Computed values

Crystal; Space group; Case; Theory; Surface energy [J/m²]
ordered Sn0.5Ge0.5O2; Cmmm, No. 65; (100) face, 12.9 Å thick film; PET-MAD-S 1.6 (machine-learned potential); 1.27
karrooite (magnesium dititanate); Cmcm, No. 63; (001) face, 14.8 Å thick film; LDA; 1.55